Computed values

amorphous TiO₂ with 4.1 OH per 100 Å² of surface, reaction [C4H10O3P]* + Ru(tmm)(CO)3 → [C4H10O3P]Ru(tmm)(CO)2* + CO (Ru(tmm)(CO)3 = tricarbonyl(trimethylenemethane)ruthenium) at a full inhibitor layer of butylphosphonic acid (bound by BuPO3H2 + OH* → PC4H10O3* + H2O; 3.4 per nm²), less one molecule per cell,, 1.46 nm² cell, gas at 10 Pa | transition-state theory on HSE06-D3(BJ)//r2SCAN+rVV10 (remark: not checked against measurements; a lower path may exist; a spectator ligand has slipped on or left its metal; from a constrained structure, not a true saddle; one patch of a glass that a learned potential made; the constraint may raise the top; the reference layer relaxed to a lower form; the true top may be higher; with estimated vibrations) | common logarithm of the net per-site reaction rate in s⁻¹ at 150 °C, competition from other reactions ignored -18.2 | common logarithm of the net per-site reaction rate in s⁻¹ at 250 °C, competition from other reactions ignored -14.9 | common logarithm of the net per-site reaction rate in s⁻¹ at 350 °C, competition from other reactions ignored -12.6